First-principles data

crystal & symmetry & case & theory & remark & result \\
\hline
rutile-phase TiO$_{2}$ containing 2 Ga in place of Ti and 1 vacant O site per 8 formula units & - & film orientation: (110), in-plane lattice: clamped to IrO$_{2}$, space group: P1, configuration: lowest in energy found & PBEsol & not checked against measurements; for one orientation of the dopants & E(strained) − E(stress-free) 98.8 meV per formula unit; mean in-plane stress σ$_{∥}$ (tension positive) 5.4 GPa; in-plane strain ε$_{∥}$ applied via the basal lattice parameter (> 0 for tension) -2.65 %; in-plane misfit strain from the c lattice constant (tensile positive) 6.28 % \\
gaseous VOCl⁻ & - & anion of: chlorooxovanadium & ωB97M-V//ωB97X-D3(BJ) & - & multiplicity of the electronic ground state 4 \\
gaseous Mo(PhEt)(CO) & - & name: carbonyl(ethylbenzene)molybdenum & binary-encounter-Bethe (BEB) theory on Hartree-Fock orbitals with an ωB97M-V threshold & not checked against measurements; Hartree-Fock's electronic state may differ from DFT's & total electron impact ionisation cross-section at 8 eV 0.824 Å²; total electron impact ionisation cross-section at 10 eV 2.33 Å²; total electron impact ionisation cross-section at 12 eV 3.94 Å²; total electron impact ionisation cross-section at 15 eV 6.65 Å²; total electron impact ionisation cross-section at 20 eV 12.0 Å²; total electron impact ionisation cross-section at 30 eV 19.9 Å² \\
fluorinated m-HfO$_{2}$($\bar{1}$11), F areal density 18.3 × 10¹⁴ cm⁻² & - & reaction Hf(NH3)2* + 4 F* → Hf vacancy + HfF4(NH3)2(g) at a top Hf atom (originally bonded to already come out onto the surface, 6.3 Å from its site, and has 6 F), surface: rebuilt, cell area: 1.31 nm² & ωB97M-V//r2SCAN+rVV10 & not checked against measurements; the surface has many rebuilt forms, and lower ones may exist; the surface is metastable, as it has a lower form & energy required for desorption of the etch product 4.05 eV \\
the reaction CH2CCHC* + O* → CHCCHC* + OH* on Rh(111) & - & - & harmonic transition-state theory on optB88-vdW//rev-vdW-DF2 & the same calculation in rev-vdW-DF2 missed its lab check on barriers & log₁₀(k$_{1}$/s⁻¹), forward step, per site with θ = 1 for each adsorbed reactant, T = 200 °C -2.2; log₁₀(k$_{1}$/s⁻¹), forward step, per site with θ = 1 for each adsorbed reactant, T = 300 °C 0.6; log₁₀(k$_{1}$/s⁻¹), forward step, per site with θ = 1 for each adsorbed reactant, T = 400 °C 2.5; 300 °C reverse rate constant per site at unit coverages, log10(k/s⁻¹) 3.0 \\
interstitial H in amorphous In-Ga-Zn oxide (In:Ga:Zn = 5:1:3) & - & 168-atom sample no. 3 & HSE06 + transition-state theory with r2SCAN prefactors & a learned potential made the glass; the activation energy is too high, to judge by measurements & Arrhenius E$_{a}$ of defect diffusivity D, charge +1, 100–400 °C 1.22 eV; Arrhenius pre-exponential of the diffusivity as log10(D$_{0}$ in cm²/s), q = +1, T = 100–400 °C -2.0 \\
NiAl & Pm$\bar{3}$m & vacancy-mediated migration of palladium, substituting for Ni, as a complex with a vacant Ni site & r2SCAN & this method missed its lab check; an upper bound & Q at fixed vacancy concentration 2.73 eV \\
t-HfO$_{2}$ (space group P42/nmc) with 12.5% Ce placed in adjacent cation planes in turn, the planes perpendicular to b of the polar phase & - & Hf$_{28}$Ce$_{4}$O$_{64}$ periodic cell, no epitaxial constraint, relaxed lattice & r2SCAN+rVV10 & - & shortest pseudocubic lattice parameter 5.097 Å; intermediate-length cell edge in the pseudocubic setting 5.102 Å; longest edge of the pseudocubic cell 5.209 Å \\
amorphous SiOCN with 11% H (modelled as Si40O40N18C10H14) & - & reaction Si-O + HF → Si-F + H-O of one molecule with one Si-O bond, at the bond with the lowest transition state found & PBE0-D3(BJ) on r2SCAN+rVV10 geometries & barely checked against measurements; the glass is a bond-switching model; probably about 0.2 eV too low, to judge by coupled cluster on molecules & barrier height from the molecule's lowest-energy configuration adjacent to the bond 0.82 eV \\
chd ligand loss on Ru(10$\bar{1}$1) (RuO(chd)* → RuO* + chd*) & - & chd: 1,3-cyclohexadiene & r2SCAN+rVV10//rev-vdW-DF2 & the same calculation in rev-vdW-DF2 missed its lab check; the path may rise further; only an estimate, as no saddle converged & energy barrier for the surface reaction from the adsorbed initial state 1.13 eV \\
the transition state of the gas-phase reaction RuCp2 + Si(OH)3(Si(OH)3) → Ru(Si(OH)3)Cp + Si(OH)3(cyclo[CHCHCHCHCH]) & - & singlet path, step 2 of 2; second reactant: a molecular model of an oxygen vacancy, which is an Si-Si bond; surface modeled: silica & ωB97X-D3(BJ) & - & separation of the silicon and carbon atoms between which the reaction forms a bond 1.99 Å; Si-C Mayer bond order (bond formed by the reaction) 0.76 \\
gaseous SeI3 & - & name: selenium triiodide & PBE0-D3(BJ)//ωB97X-D3(BJ) & not checked against measurements; probably a little low, as the bonds to iodine come out too short & EA_v 2.97 eV; anion vertical detachment energy 3.90 eV \\
single Ru-for-Ti substitution 3.8 Å under the mixed Si–Ti termination of Ti$_{5}$Si$_{3}$(0001) & - & - & BEEF-vdW on rescaled rev-vdW-DF2 geometries & the same calculation in rev-vdW-DF2 missed its lab check on pure metals & substitution energy E$_{sub}$ (Ru on the Ti site, elemental solid reference states) -0.17 eV \\
Si$_{3}$Ge (space group P-4m2) in which B replaces 1.56% of the Ge atoms (1.9×10²⁰ cm⁻³) & - & non-SOC calculation, ordered alloy host at its undoped r2SCAN lattice constants, periodic neutral impurity array & TASK on r2SCAN geometries & not checked against measurements & energy of the conduction valley at 0.33 of the way from Γ to Z relative to the band edge (undoped host) 0.254 eV; change on doping in the energy of the conduction valley at 0.33 of the way from Γ to Z relative to the band edge -0.007 eV \\
aqueous-phase [RuF(H2O)5]3+ & - & octahedral, triplet & B3LYP-D4/C-PCM with no outer waters & - & maximum harmonic vibrational wavenumber 3735 1/cm \\
wurtzite-structure AlN with 4.17% of its cation sites occupied by Lu & - & cell relaxed to zero stress, single Al$_{46}$Lu$_{2}$N$_{48}$ SQS, all units switched together via the layered hexagonal phase & PBEsol & not checked against measurements & activation barrier for ferroelectric switching 183.8 meV per formula unit; energy of the polarization-reversed state with respect to the starting state, for a fixed dopant arrangement 0.0 meV per formula unit; spontaneous polarisation along c, taken as half the switched charge 130.9 μC/cm² \\